Computed values

Formula, Space group, System, Method, Remark, Result
Pca21-phase ZrO₂ doped with 6.25% Al and 6.25% Sc (cation-site basis) and containing 3.12% compensating O vacancies (O-site basis), -, "stress-free, one quasi-random Zr28Al2Sc2O62 cell, single domain, axis 1 the long one and 3 along the polarization as counted from fluorite", HSE06, not checked against measurements; the polar phase is strongly distorted; a more distorted form of the stress-free polar phase is lower, 33 component of the piezoelectric stress tensor e -1.83 C/m²; 31 component of the piezoelectric stress tensor e -1.05 C/m²; 32 component of the piezoelectric stress tensor e -1.51 C/m²; 15 component of the piezoelectric stress tensor e -0.07 C/m²; 24 component of the piezoelectric stress tensor e 0.78 C/m²
gaseous COBr2⁻, -, "doublet, anion of: carbonyl bromide", ωB97X-D3(BJ), -, zero-point energy correction 0.189 eV
"Mo (110), bare", -, "reaction MoO2Cl2 → MoOCl2* + O* at a full inhibitor layer of ethanol (bound by EtOH → C2H5O* + ½ H2; 5.9 per nm²), 1.54 nm² cell, gas at 10 Pa", transition-state theory on optB88-vdW//r²SCAN+rVV10, "not checked against measurements; from a constrained structure, not a true saddle; the adsorbed precursor is ionized, so this holds only at about one per cell; the inhibitors move aside, over an unknown barrier; the rate leaves out the wait in a deeper state, so may be far too fast; the top may be a constrained point on the way into the layer; with estimated vibrations", "log10(net TOF / s⁻¹) at 250 °C, without competing reactions 4.2; log10(net TOF / s⁻¹) at 400 °C, without competing reactions 4.1; log10(net TOF / s⁻¹) at 550 °C, without competing reactions 3.7"
amorphous Ga-Zn oxide (Ga:Zn = 5:1), -, "O atom (bonded to 2 Ga and 1 Zn at 1.84 to 1.96 Å), defect-free, quenched sample 2", r²SCAN, such values missed their lab check; a learned potential made the glass, ¹⁷O C_Q 5.00 MHz; η (EFG) 0.67
polar orthorhombic ZrO₂ (space group 29) with cation-site Y at 6.25% and compensating O vacancies on 1.56% of the O sublattice, -, "(001) film at -1% biaxial strain, one quasi-random Zr30Y2O63 cell, uniform polarization reversal with the polar and spacer layers swapping roles", r²SCAN, not checked against measurements, "transition-state energy for polarization switching, relative to the initial polar state 34.9 meV per formula unit; energy of the switched state relative to the initial state, with the dopant sites unchanged 19.0 meV per formula unit; spontaneous polarisation along c, taken as half the switched charge 48.8 μC/cm2"
"Si(100)-(2×1), with one OH and one H on each dimer, and every OH on the same side of the row", -, "Xe atom (no bond to the surface) of reacted XeF2 (split into Xe (with no bond to the surface) and 2 × F (on Si)), coverage 0.85 per nm²", PBEsol ΔSCF on r²SCAN+rVV10 geometries, "its lab check passed, but had no case like this; other products may be lower", "Xe 3d5/2 binding energy (referenced to the vacuum level of the adsorbate-free surface, calibrated to one measured line) 674.83 eV"
gaseous GaCl(OiPr)⁺, -, "singlet, cation of: chloro(isopropoxo)gallium", ωB97X-D3(BJ), the ion is at best metastable, gallium–chlorine distance 2.027 Å; gallium–oxygen distance 1.707 Å; angle Cl-Ga-O 172 °
gaseous As(OEt)2, -, name: diethoxoarsenic, ωB97M-V//ωB97X-D3(BJ), -, As 4p AO contribution to the excess-electron MO (optimized anion) 90 %; O 2p AO contribution to the excess-electron MO (optimized anion) 4 %; root-mean-square radius of the excess electron's orbital at the optimized anion geometry 1.8 Å
LaNi₂Si, #166, -, PBEsol, not checked against measurements, A_FS (sum of spin-up and spin-down) 28.3 Å⁻²; ⟨v_F⟩ 5.49 ×10⁵ m/s; DOS at E_F 0.675 states/(eV atom)
wurtzite ZnO with Na on 16.7% of the cation sites and Al on 16.7% of the cation sites, -, "stress-free, one quasi-random Zn32Na8Al8O48 cell, uniform polarization reversal through the layered hexagonal structure", r²SCAN+rVV10, -, V/N_cation at the transition state 22.55 Å3; axial ratio c/a at the transition state 1.299; theoretical energy band gap (at the transition state) 1.43 eV
reaction Cu(hfac)2* → Cu(hfac)* + hfac* on Al-terminated θ-CuAl2(001) precovered with 15.9 Al per nm², -, "1.83 nm² cell, hfac: hexafluoroacetylacetonate", harmonic transition-state theory on r²SCAN+rVV10//rev-vdW-DF2, "the same calculation in rev-vdW-DF2 missed its lab check on clean surfaces' barriers; it may split as it lands; may be too fast, as any rise to the separated fragments isn't counted", "log10(k_1/s⁻¹), forward step, T = 200 °C 10.8; log10(k_1/s⁻¹), forward step, T = 300 °C 11.0; log10(k_1/s⁻¹), forward step, T = 400 °C 11.2"
low-density amorphous InGaZnO₄ (5.24 g/cm³), -, "Ga atom (bonded to 4 O; 2.92 Å from the defect) at interstitial H (charge +1; as a hydroxyl; nearest metals Ga at 2.5 Å, Ga at 2.6 Å, Zn at 2.6 Å, In at 2.7 Å and Ga at 2.9 Å)", LAK on r²SCAN geometries, such values missed their lab check; a learned potential made the glass, ⁷¹Ga NMR quadrupolar coupling parameter C_Q 17.1 MHz
α-stannous oxide, -, "substitutional Li on the Sn site (Li_{Sn}), in the growth that favours it most, with chemical potentials relative to the elements of -1.95 eV for Li and 0 eV for Sn", r²SCAN+rVV10 with HSE06 band edges, an unsure finite-size correction; not checked against measurements, E_form at the VBM (q = -1) 0.62 eV; ΔH_f (E_F = E_VBM + E_g/2) 0.48 eV
Ta(NH₂)F₅* dissociation to Ta(NH₂)F₄* + F* over ε-TaN(10-11) with N termination, -, -, r²SCAN+rVV10//rev-vdW-DF2, this method puts whole depositions too far uphill; a bond is so stretched that an adsorbate may be little more than its pieces, ΔE of reaction with adsorbates at infinite separation -1.45 eV
the gas-phase dissociative electron attachment e⁻ + ZrF(OH)3 → Zr(OH)3 + F⁻, -, -, B2GP-PLYP-D3(BJ)//ωB97X-D3(BJ), not checked against measurements, "E_th (thermochemical, 0 K) 3.32 eV"
amorphous HfO₂ with 6.7 OH per 100 Å² of surface, -, "reaction O-H* + HfCp2Cl2 → O-Hf(C5H5)2Cl* + HCl (HfCp2Cl2 = dichlorobis(cyclopentadienyl)hafnium) at a full inhibitor layer of acetylacetone (enol) (bound by Hacac + OH* → C5H7O2* + H2O; 3.3 per nm²), 1.19 nm² cell", ωB97M-V//r²SCAN+rVV10, "not checked against measurements; from a constrained structure, not a true saddle; one patch of a glass that a learned potential made", "apparent barrier (transition state vs. separated reactants) 2.76 eV; transition-state energy relative to the adsorbed state 3.58 eV; change in transition-state energy due to the inhibitor (inhibited − uninhibited, most favorable site on each) 3.38 eV"